Computed values

According to r2SCAN-D4//ωB97X-D3(BJ), gaseous Sn(iPr)(NMe2) (name: (dimethylamido)(isopropyl)tin) (remark: not checked against measurements) has an IE_v of 7.38 eV, an IP_ad of 6.99 eV, an electron affinity at the fixed neutral geometry of 0.40 eV, an EA_adiab of 0.68 eV and a first VDE of the corresponding monoanion of 0.92 eV.
At the r2SCAN-D4//ωB97X-D3(BJ) level, gaseous HfF2(OH)2 (name: difluorodihydroxohafnium) (remark: not checked against measurements) shows an IE_v of 11.44 eV and an IP_ad of 11.05 eV.
At the PBE0-D3(BJ)//ωB97X-D3(BJ) level, gaseous Ge(SH)4 (name: tetrakis(sulfanyl)germane) (remark: not checked against measurements) shows an IE_v of 9.11 eV, an IP_ad of 8.82 eV, an EA_adiab of 1.12 eV and a first VDE of the corresponding monoanion of 2.50 eV.
According to PBE0-D3(BJ)//ωB97X-D3(BJ), gaseous HtBu-amd (name: N,N'-di-tert-butylacetamidine) has an IE_v of 7.67 eV and an IP_ad of 7.18 eV.
At the CCSD(T)//ωB97X-D3(BJ) level, gaseous AsH(OMe) (name: hydrido(methoxo)arsenic) (remark: not checked against measurements) shows an IE_v of 8.07 eV, an IP_ad of 7.89 eV, an electron affinity at the fixed neutral geometry of 0.77 eV, an EA_adiab of 1.04 eV and a first VDE of the corresponding monoanion of 1.22 eV.
At the B2GP-PLYP-D3(BJ)//ωB97X-D3(BJ) level, gaseous ZnH(NMe2) (name: (dimethylamido)hydridozinc) (remark: not checked against measurements) shows an IE_v of 7.74 eV and an IP_ad of 7.56 eV.
According to B2GP-PLYP-D3(BJ)//ωB97X-D3(BJ), gaseous Ir(PF3)4 (name: tetrakis(trifluorophosphine)iridium) (remark: not checked against measurements) has an IE_v of 8.18 eV, an IP_ad of 6.99 eV, an electron affinity at the fixed neutral geometry of 3.03 eV, an EA_adiab of 4.09 eV and a first VDE of the corresponding monoanion of 5.10 eV.
According to r2SCAN-D4//ωB97X-D3(BJ), gaseous ReO2F3 (name: trifluorodioxorhenium) (remark: not checked against measurements) has an IE_v of 13.15 eV, an IP_ad of 12.53 eV, an electron affinity at the fixed neutral geometry of 2.21 eV, an EA_adiab of 2.78 eV and a first VDE of the corresponding monoanion of 3.30 eV.